Simulation summary

Crystal; Symmetry; Case; Method; Result
NiAs-type TiSe; -; Bi on the Ti site, 1-in-18 replacement; DFT (PBEsol); DOS near EF (about ±0.4 eV) 0.674 states/eV per atom
orthorhombic Bi2CoScZr2Hf3; Ama2; -; r2SCAN+rVV10; theoretical bandgap 0.00 eV